First-principles data

formula & symmetry & system & method & remark & result & experiment \\
\hline
Na2V2OSe2 & I4/mmm & - & r2SCAN+rVV10 & - & net magnetization 0.00 μB per atom & - \\
V$_3$AsCl$_3$ & R-3m, rhombohedral & - & r2SCAN+rVV10 & - & net magnetization 0.00 μB per atom & - \\
La$_3$Mn$_2$As$_2$F$_7$ & P4mm, tetragonal & - & r2SCAN+U & - & heat of formation -3.07 eV per atom & - \\
Sc$_5$OsPb$_3$ & P6$_3$/mcm, hexagonal & - & DFT-r2SCAN & - & largest local moment 0.30 μ_B; saturation magnetisation μ_0M_s 0.00 T; abs(P(E$_F$)) 0.0 %; min(E$_{non}$-FM) − E$_{FM}$ -5 meV per magnetic atom & - \\
HfPtGe & P-62m, hexagonal & - & DFT-r2SCAN & - & net magnetization 0.00 μB per atom & - \\
Cs4CaCdO4 & P21212 & - & DFT-r2SCAN & - & mean atomic volume 24.4 Å³/atom & - \\
MoIrSi & Pnma, orthorhombic & - & DFT-PBE & - & calculated density 12.21 g/cm3; decomposition energy (negative if stable) -17 meV/atom; E$_{coh}$ 6.59 eV per atom; DOS at the Fermi level 0.74 per eV per atom & - \\
Rb2MnPdCl6 & P4/mmm & - & r2SCAN+U+rVV10 & - & calculated density 3.67 g/cm3; decomposition energy (negative if stable) 13 meV/atom; DOS at the Fermi level 0.08 per eV per atom & - \\
Li$_2$Tl & Cmcm, orthorhombic & compare: mixture & BEEF-vdW & - & E$_f$ (BEEF-vdW) -0.184 eV per atom; formation energy uncertainty from the BEEF-vdW ensemble 0.105 eV per atom; spread of ΔE = E − E(competing-phase mixture) 3 meV/atom; fraction of ensemble samples in which its formation from the competing phases is energetically favourable 62 % & - \\
SmFeO3 & R3c & - & DFT-HSE06 & 4f moments left out & largest local moment 3.95 μ_B; saturation magnetisation μ_0M_s 0.00 T; min(E$_{non}$-FM) − E$_{FM}$ -211 meV per magnetic atom & SmFeO3 (Pnma): saturation magnetisation 0.0084 T (orthoferrite, weak net moment) \\
Cs$_2$Sr$_2$U$_2$O$_9$ & P-3m1, trigonal & - & DFT-r2SCAN & - & calculated band gap E$_g$ 2.17 eV & - \\
MgCl$_2$ & Pa-3, cubic & - & r2SCAN+rVV10 & - & shear modulus 27.4 GPa; Young's modulus E 70.9 GPa & - \\